First-principles data

Na<sub>2</sub>BaSi<sub>2</sub>O<sub>6</sub> (P2<sub>1</sub>, #4) | r2SCAN meta-GGA | shear modulus 30 GPa | Young's modulus 79 GPa
Rb<sub>3</sub>Cd<sub>7</sub> (Cmmm, #65) | r2SCAN meta-GGA | shear modulus 8 GPa | Young's modulus 21 GPa
Nb<sub>8</sub>V (I4/mmm, #139) | r2SCAN meta-GGA | shear modulus 31 GPa | Young's modulus 88 GPa
BaSi<sub>6</sub>N<sub>8</sub> (Imm2, #44) | r2SCAN+rVV10 | shear modulus 115 GPa | Young's modulus 283 GPa
HfTe3 (P21/m) | r2SCAN+rVV10 | shear modulus 19 GPa | Young's modulus 49 GPa
ZnMnGa<sub>4</sub>S<sub>8</sub> (P-4, #81) | r2SCAN+rVV10 | shear modulus 29 GPa | Young's modulus 72 GPa
Zr3GaC4 (Pm-3m) | r2SCAN meta-GGA | shear modulus 130 GPa | Young's modulus 323 GPa
AgPN2 (I-42d) | r2SCAN meta-GGA | shear modulus 89 GPa | Young's modulus 231 GPa
rock-salt SrO (Fm-3m, #225) | r2SCAN meta-GGA | shear modulus 60 GPa | Young's modulus 148 GPa; vs lab value: shear modulus 60.7 GPa (240 K, Hill average of single-crystal elastic constants), Young's modulus 143 GPa (cubic, polycrystal, 293 K, isotropic average from single-crystal data)
Fe8Ga2Sn (C2/m) | r2SCAN meta-GGA | shear modulus 56 GPa | Young's modulus 149 GPa
Heusler Co<sub>2</sub>FeSi | r2SCAN meta-GGA | shear modulus 124 GPa | Young's modulus 315 GPa
12R-Cs<sub>2</sub>NaCrF<sub>6</sub> | r2SCAN+U | shear modulus 20 GPa | Young's modulus 52 GPa
CoPt<sub>8</sub> (I4/mmm, #139) | r2SCAN meta-GGA | shear modulus 87 GPa | Young's modulus 235 GPa
Al<sub>2</sub>(CN<sub>2</sub>)<sub>3</sub> (R-3c, #167) | r2SCAN+rVV10 | shear modulus 56 GPa | Young's modulus 145 GPa
LaCrAsO<sub>6</sub> (Cc, #9) | r2SCAN+U | shear modulus 59 GPa | Young's modulus 158 GPa
MnCoSi<sub>4</sub> (I4/m, #87) | r2SCAN meta-GGA | shear modulus 96 GPa | Young's modulus 234 GPa
In<sub>2</sub>AlSb<sub>3</sub> (I-4m2, #119) | r2SCAN+rVV10 | shear modulus 25 GPa | Young's modulus 65 GPa
paralaurionite (Pb(OH)Cl) | r2SCAN+rVV10 | shear modulus 15 GPa | Young's modulus 39 GPa
Al2SiS (I-42d) | r2SCAN meta-GGA | shear modulus 38 GPa | Young's modulus 98 GPa
Ge2WO5 (P21/c) | r2SCAN meta-GGA | shear modulus 9 GPa | Young's modulus 22 GPa
Ag<sub>2</sub>In<sub>2</sub>GeS<sub>6</sub> (Cc, #9) | r2SCAN+rVV10 | shear modulus 18 GPa | Young's modulus 47 GPa
Li<sub>2</sub>C<sub>2</sub> (Immm, #71) | r2SCAN+rVV10 | shear modulus 31 GPa | Young's modulus 75 GPa
Hf<sub>4</sub>C<sub>3</sub> (R-3m, #166) | r2SCAN meta-GGA | shear modulus 95 GPa | Young's modulus 243 GPa
MoAl<sub>4</sub> (Cm, #8) | r2SCAN meta-GGA | shear modulus 81 GPa | Young's modulus 198 GPa